First-principles data

Calculations on the reaction C3H9OSi* + H* → C3H10OSi at a full inhibitor layer of (dimethylamino)trimethylsilane (bound by SiMe3(NMe2) + H* → SiC3H9* + C2H7N; 2.5 per nm²) on SiO2(101) (α-cristobalite, 4.9 single SiOH/nm²) (slab cell with a surface area of 1.63 nm²) with transition-state theory on optB88-vdW//r²SCAN+rVV10 (remark: r2SCAN+rVV10 missed its lab check on layers' densities and losses; no saddle was found) yield a log10(net TOF / s⁻¹) at 150 °C, without competing reactions of -42.1, a log10(net TOF / s⁻¹) at 250 °C, without competing reactions of -30.5, a log10(net TOF / s⁻¹) at 350 °C, without competing reactions of -22.7 and a log10(net TOF / s⁻¹) at 450 °C, without competing reactions of -17.1.
With transition-state theory on optB88-vdW//r²SCAN+rVV10, we obtain for the reaction Ru(tmm)(CO)3 → C7H5O3Ru* + H* (by C-H scission; Ru(tmm)(CO)3 = tricarbonyl(trimethylenemethane)ruthenium) at a full inhibitor layer of benzaldehyde (bound by benzaldehyde → C7H5O* + ½ H2; 2.5 per nm²), less one molecule per cell, on bare Ru(0001) (1.57 nm² cell, gas at 10 Pa) (remark: not checked against measurements; assumes that the H is carried off; with estimated vibrations) a log10(net TOF / s⁻¹) at 150 °C, without competing reactions of -0.1, a log10(net TOF / s⁻¹) at 250 °C, without competing reactions of -0.3 and a log10(net TOF / s⁻¹) at 350 °C, without competing reactions of -0.4.